| Compound | Case | Method | Remark | Result |
|---|---|---|---|---|
| H abstraction from HCOOH* forming COOH* and H* on Rh(111) functionalized with 1.3 acac per nm² | 1.57 nm² cell, acac: acetylacetonate | harmonic transition-state theory on RPBE//rev-vdW-DF2 | - | decadic logarithm of the forward rate coefficient in s⁻¹ at 200 °C 6.2; decadic logarithm of the forward rate coefficient in s⁻¹ at 300 °C 7.3; decadic logarithm of the forward rate coefficient in s⁻¹ at 400 °C 8.1; base-10 logarithm of the per-site reverse rate constant in s⁻¹ at 300 °C and unit coverages 1.7 |
| SiHCl3(ads) → SiHCl2(ads) + Cl(ads) on MoSi2(112) (tetragonal, Si termination, Br precoverage 6.5 nm⁻²) | surface cell area 1.24 nm² | harmonic transition-state theory on optB88-vdW//rev-vdW-DF2 | the same calculation in rev-vdW-DF2 missed its lab check on clean surfaces' barriers; the surface itself rearranges; the layer rearranges into a lower form than its reference; the layer has a lower arrangement that the search missed; the barrier may be too high, as the path starts above the reactants' lowest state; counts from the reactant's rearranged layer; the top may be too high, as its layer is in a higher form than the reactant's | decadic logarithm of the forward rate coefficient in s⁻¹ at 200 °C -12.7; decadic logarithm of the forward rate coefficient in s⁻¹ at 300 °C -8.5; decadic logarithm of the forward rate coefficient in s⁻¹ at 400 °C -5.5 |
| the reaction Ir(EtCp)(cod)* → Ir(cyclo[C(CHCH3)CHCHCHCH])(cod)* + H* on Ir(211) precovered with 5.5 H per nm² | 1.82 nm² cell, cod: 1,5-cyclooctadiene | harmonic transition-state theory on optB88-vdW//rev-vdW-DF2 | the same calculation in rev-vdW-DF2 missed its lab check on clean surfaces' barriers; an adsorbate's ring lies on the surface, and has nearly left its metal; may be too fast, as any rise to the separated fragments isn't counted | decadic logarithm of the forward rate coefficient in s⁻¹ at 200 °C 6.0; decadic logarithm of the forward rate coefficient in s⁻¹ at 300 °C 7.2; decadic logarithm of the forward rate coefficient in s⁻¹ at 400 °C 8.0 |
| reaction Al(CH3)2Cl* → Al(CH3)Cl* + CH3* on Al-terminated RuAl(100) precovered with 1.9 chd per nm² | 1.61 nm² cell, chd: 1,3-cyclohexadiene | harmonic transition-state theory on rev-vdW-DF2 | this method missed its lab check on clean surfaces' barriers; may be too fast, as any rise to the separated fragments isn't counted | decadic logarithm of the forward rate coefficient in s⁻¹ at 200 °C 3.5; decadic logarithm of the forward rate coefficient in s⁻¹ at 300 °C 5.2; decadic logarithm of the forward rate coefficient in s⁻¹ at 400 °C 6.5; log10(reaction probability per collision from the gas) at 300 °C, site blocking by the layer ignored 0.0 |